Simulation summary

## GaN, V$_{N}$–V$_{Ga}$, charge -1, spin 1/2, about C1 symmetry, nucleus: Ga with 4 N at 1.92 to 1.96 Å, 1.92 Å from the atom with the most spin, the lower in isotropic coupling's size of 2 such
HSE06 results
remark: the isotropic part lacks core polarization
gallium-69 hyperfine parameter along the principal axis of weakest coupling: -99.3 MHz
middle principal value of A(⁶⁹Ga) by magnitude: -102 MHz
⁶⁹Ga principal hyperfine coupling constant (largest in magnitude): -102 MHz

## InGaZnO$_4$ (space group P2/m, No. 10), F$_{i}$–F$_{O}$, Ga and Zn ordered in rows, charge +1, spin 1/2, on the O site with 2 Ga and 2 Zn at a mean 1.99 Å, about C1 symmetry, nucleus: Ga with 5 O at 1.89 to 2.09 Å, 3.5 Å from the atom with the most spin
HSE06 results
remark: the isotropic part lacks core polarization
gallium-69 hyperfine parameter along the principal axis of weakest coupling: -52.3 MHz
middle principal value of A(⁶⁹Ga) by magnitude: -57.0 MHz
⁶⁹Ga principal hyperfine coupling constant (largest in magnitude): -58.2 MHz